Computed values

1. Mg2Ir3Ge2 (space group #166): r2SCAN real relative permittivity (n² − k²) at 633 nm 2.4, ε2 at 633 nm 19
2. TiVWAl (space group F-43m): r2SCAN real relative permittivity (n² − k²) at 633 nm 3.7, ε2 at 633 nm 25
3. Y2Mn2B2C (space group C2/m): r2SCAN real relative permittivity (n² − k²) at 633 nm 5.9, ε2 at 633 nm 16
4. Ta2Ru3Zn (space group #123): r2SCAN real relative permittivity (n² − k²) at 633 nm 17, ε2 at 633 nm 32
5. Y2Au15In2 (space group #166): r2SCAN real relative permittivity (n² − k²) at 633 nm -11, ε2 at 633 nm 12
6. Y3SbTe2 (space group #71): r²SCAN+rVV10 real relative permittivity (n² − k²) at 633 nm 3.7, ε2 at 633 nm 3.4
7. Pd9AuBi2 (space group P4/mmm): r2SCAN real relative permittivity (n² − k²) at 633 nm -7.8, ε2 at 633 nm 29
8. V6GeSb (space group #200): r2SCAN real relative permittivity (n² − k²) at 633 nm -2.6, ε2 at 633 nm 34
9. Mg2In3Bi4 (space group C2/m): r²SCAN+rVV10 real relative permittivity (n² − k²) at 633 nm -14, ε2 at 633 nm 38
10. Y2MgRh3 (space group #164): r2SCAN real relative permittivity (n² − k²) at 633 nm -7.3, ε2 at 633 nm 13
11. Au (space group #166): r2SCAN real relative permittivity (n² − k²) at 633 nm -9.3, ε2 at 633 nm 3.3
12. La4RuCu3 (space group P4/mmm): r2SCAN real relative permittivity (n² − k²) at 633 nm 0.76, ε2 at 633 nm 19